## Mo(CO)₆ adsorbed on the hydrogen-terminated Si₀.₅Ge₀.₅(100) surface with a (2×1) dimer reconstruction and a single H on each dimer atom, intact molecule, surface coverage 0.82 nm^-2
rev-vdW-DF2//r2SCAN+rVV10 results
remark: not checked against measurements; one random arrangement of the alloy
adsorption energy (negative if bound): -0.36 eV

## MoF₆ on a-SiO₂ with 2.1 OSiMe3 and 2.1 OH per nm², intact molecule, surface coverage 0.69 nm^-2
HSE06-D3//r2SCAN+rVV10 results
remark: not checked against measurements; distant slab atoms move, so it may depend on the cell's size; one small patch, and a learned potential made the glass; the surface is metastable, as it has a lower form; at best metastable, as a reacted form is lower in r2SCAN+rVV10
adsorption energy (negative if bound): -0.43 eV

## MeNH2 adsorbed on amorphous Al2O3 with 7.2 OH per nm², intact molecule, surface coverage 0.90 nm^-2
RPBE-D3//r2SCAN+rVV10 results
remark: not checked against measurements; one small patch, and a learned potential made the glass; the surface is metastable, as it has a lower form
adsorption energy (negative if bound): -1.31 eV

## HF on clean Ge(111)-(2×2) with adatoms and rest atoms, intact molecule, surface coverage 0.60 nm^-2
HSE06-D3//r2SCAN+rVV10 results
remark: the same calculation in r2SCAN+rVV10 missed its lab check
adsorption energy (negative if bound): -0.31 eV

## HF on Si(100)-(2×1) with each dimer atom capped by a single F, intact molecule, surface coverage 0.85 nm^-2
HSE06-D3//r2SCAN+rVV10 results
remark: not checked against measurements
adsorption energy (negative if bound): -0.32 eV

## atomic F coadsorbed with 3.9 preadsorbed C atoms per nm² on Ru(0001), periodic surface cell of 1.02 square nanometres
optB88-vdW//rev-vdW-DF2 results
remark: the same calculation in rev-vdW-DF2 missed its lab check on clean surfaces; the search may have missed a lower arrangement of the layer
adsorption energy (negative if bound): -3.97 eV
change in adsorption energy from the clean surface (positive if weaker): 0.28 eV

## HCOOH adsorbate on a bare m-WO₃(001) slab, intact molecule, surface coverage 0.92 nm^-2
rev-vdW-DF2//r2SCAN+rVV10 results
adsorption energy (negative if bound): -1.08 eV

## H2 adsorbed on β-Si3N4(0001) with 6.0 NH2 and 6.0 NH per nm², coverage 0.67 per nm², intact
ωB97M-V//r2SCAN+rVV10 results
remark: not checked against measurements
adsorption energy (negative if bound): -0.07 eV

## MoF₆ precursor or reactant on an unpassivated β-Ga₂O₃(010) surface, intact molecule, surface coverage 0.73 nm^-2
RPBE-D3//r2SCAN+rVV10 results
remark: not checked against measurements; partly dissociated, with a bond stretched by over 18%; the surface is metastable, as it has a lower form; at best metastable, as a reacted form is lower in r2SCAN+rVV10; a bond of the surface opens
adsorption energy (negative if bound): -2.02 eV

## CH3C(CH2)CH3 adsorbed on Ir(111)
rev-vdW-DF2 results
remark: this method missed its lab check
adsorption energy (negative if bound): -1.29 eV
formation energy (against CH4(g) and H2(g)): 2.00 eV

## Me3SiCl/Cu(111) (clean surface), intact molecule, surface coverage 1.14 nm^-2
r2SCAN+rVV10 results
remark: this method missed its lab check
adsorption energy (negative if bound): -0.57 eV

## C₂H₄ surface species on ScSi(010) with Sc and Si in the topmost layer (axis lengths c < a < b)
RPBE//rev-vdW-DF2 results
remark: the same calculation in rev-vdW-DF2 missed its lab check
adsorption energy (negative if bound): -0.35 eV
formation energy (against CH4(g) and H2(g)): 2.08 eV

## NF₃ adsorbed on the clean anatase TiO₂(101) surface, intact molecule, surface coverage 0.86 nm^-2
HSE06-D3//r2SCAN+rVV10 results
remark: not checked against measurements; at best metastable, as a reacted form is lower in r2SCAN+rVV10
adsorption energy (negative if bound): -0.35 eV

## SiH2(NMe2)2 adsorbed on a free monolayer of MoS2, intact molecule, surface coverage 0.72 nm^-2
r2SCAN+rVV10 results
remark: not checked against measurements
adsorption energy (negative if bound): -0.46 eV

## cyclo[CH2CH2CH2CH2CH2CH2] adsorbed on Mo(111)
rev-vdW-DF2 results
remark: this method missed its lab check
adsorption energy (negative if bound): -0.60 eV
formation energy (against CH4(g) and H2(g)): 3.21 eV

## atomic Cl adsorbed on Si-terminated C54-TiSi2(111) precovered with 8.8 Si per nm², 1.36 nm² cell
r2SCAN+rVV10//rev-vdW-DF2 results
remark: the same calculation in rev-vdW-DF2 missed its lab check on clean surfaces
adsorption energy (negative if bound): -3.34 eV
change in adsorption energy from the clean surface (positive if weaker): -0.02 eV